Simulation summary

When NaRb2TlF6 in R-3 (-1.5% biaxial strain in the (0001) plane) is calculated with TM, the strain energy per atom is 2.112 meV per atom and the ⟨σ_∥⟩ (tension positive) is -1.002 GPa.
We ran HSE on CoMo3 in Immm and found that its net spin moment is 0.59 μB/atom.